We ran hybrid DFT (HSE06) on a Zn-for-Ga substitution (next to 3 As and 1 P) in Ga3Al3PAs5 [Pmm2] (site fraction 1/6) and found that its substitutional energy is 1.2 eV.
When Y4GeBiTe2 [P2/m] is calculated with DFT (r2SCAN), the elastic Debye temperature θ_D is 268.3 K.
We ran DFT-PBEsol on a Cd-for-Ga substitution (site 2 of 2) in InGa4Te7 [Pmn21] (site fraction 1/8) (remark: doubtful: the moment doesn't fit the electron count, so bands are partly filled on this k-mesh) and found that its total spin moment m_s of the cell is 0.775 μ_B and its maximum local spin moment is 0.117 μ_B.
When Ru3RhPt [P3m1] is calculated with DFT-PBEsol, the DOS near E_F (about ±0.4 eV) is 1.067 states/eV per atom.
We ran DFT-PBEsol on a neutral S vacancy (6-fold site) in BaCdS2 [Pnma] (32-atom cell) and found that its theoretical widest band gap in the vicinity of the Fermi level is 1.230 eV and its theoretical E_LUMO − E_HOMO is 1.230 eV.
When a Br-for-S substitution (next to 1 Zn) in Zn2In2S5 [R3m] (site fraction 1/20) is calculated with r2SCAN+D4, the substitutional energy is 0.8 eV.
When a S-for-Se substitution in Sc2CuSe [P21/m] (site fraction 1/8) is calculated with DFT (LDA) (remark: doubtful: it includes the strain energy of another functional's geometry), the substitutional energy is -0.9 eV.
When VW5N6 [P-6m2] is calculated with DFT (r2SCAN), the DOS near E_F (about ±0.4 eV) is 0.482 states/eV per atom.
We ran hybrid DFT (HSE06) on Hg substituting for Zn in Cd3ZnS4 [R3m] (1 in 4) and found that its theoretical widest band gap in the vicinity of the Fermi level is 2.066 eV and its theoretical E_LUMO − E_HOMO is 2.066 eV.
We ran DFT (r2SCAN) on a neutral Cd-on-S antisite defect (site 1 of 4) in Cd4SnS4Se [R3m] (supercell of 30 atoms) and found that its DOS near E_F (about ±0.4 eV) is 0.203 states/eV per atom.
When a (101)-oriented film of CrAl4 (t_film ≈ 12 Å, surface ∥ parent {215}_tet, Au replacing the outermost Al) is calculated with vdW-DF-cx, the DOS near E_F (about ±0.2 eV) is 0.597 states/eV per atom, the DOS spin polarization near E_F is -8.27 % and the maximum local spin moment is 2.936 μ_B.
We ran HSE12s+SOC on the (100) surface of PtAg3 [I4/mmm] (4.0 Å film) and found that its vacuum work function is 4.5 eV.
When a neutral N interstitial in Nb2Ti3C5 [R-3m] (40-atom cell, from the pure elements) is calculated with MACE-MPA-0 (machine-learned potential), the formation enthalpy is 2.3 eV.
We ran r2SCAN+D3(BJ) on Ti2STe3 [Pm] and found that its DOS near E_F (about ±0.2 eV) is 0.326 states/eV per atom.
When an Ir2Ni3(10-11) slab [R-3m] (thickness t = 9.1 Å) is calculated with DFT (r2SCAN) (remark: doubtful: two programs disagree under PBEsol), the magnetic moment is 0.7 μB/atom.
We ran HSE06+D3(BJ) on a nanosheet of PtS2 [P63mc] (4 layers thick) and found that its absorptance of the freestanding film at 589 nm is 0.941 % and its absorptance of the freestanding film at 193 nm is 19.61 %.
When a nanosheet of Nb2Mo2O11 [R-3m] (1-layer-thick film) is calculated with r2SCAN+D3(BJ), the E_form is -2.4 eV per atom.
When Ca4YSe5 [I4/m] is calculated with SevenNet-0 (machine-learned potential), the elastic stiffness c44 is 19.39 GPa, the Poisson's ratio (Hill) is 0.286, the polycrystalline P-wave velocity is 4.647 km s⁻¹, the polycrystalline shear wave velocity is 2.545 km s⁻¹ and the elastic Debye temperature θ_D is 284.6 K.
We ran hybrid DFT (HSE06) on a neutral S-on-Br antisite defect in a sheet of ZrS2Br2 (supercell of 30 atoms) (remark: doubtful) and found that its electron affinity χ is 5.6 eV.
We ran DFT (r2SCAN) on a neutral vacant Hf site (site 3 of 6) in Hf6ZrCN6 [R3m] (42-site supercell, all Δμ = 0 relative to the elemental phases) and found that its formation enthalpy is 2.0 eV.
When a neutral vacant Sr site (site 1 of 2) in Sr4RuGaO8 [Cmmm] (28-site supercell, all Δμ = 0 relative to the elemental phases) is calculated with DFT (r2SCAN) (remark: not the ground state), the formation enthalpy is 8.3 eV.
When a neutral C vacancy in CrNbCN [P4/mmm] (32-atom cell) is calculated with DFT (r2SCAN), the DOS near E_F (about ±0.4 eV) is 0.365 states/eV per atom, the total spin moment m_s of the cell is 0.000 μ_B and the maximum local spin moment is 2.795 μ_B.
When a neutral Ti-on-Al antisite defect (next to 8 Al and 4 Nb) in Ti3Nb3Al10 [Cmmm] (32-site supercell, all Δμ = 0 relative to the elemental phases) is calculated with rMS-RPBEl (remark: doubtful: it includes the strain energy of another functional's geometry), the formation enthalpy is 0.1 eV.
We ran DD-RSH-CAM on a Si-for-Ge substitution in stannite Cu2ZnGeS4 (site fraction 1/5) and found that its theoretical widest band gap in the vicinity of the Fermi level is 2.225 eV and its theoretical E_LUMO − E_HOMO is 2.225 eV. In the lab, undoped Cu2ZnGeS4 (stannite, I-42m) shows a band gap of 2.25 eV (300 K, direct).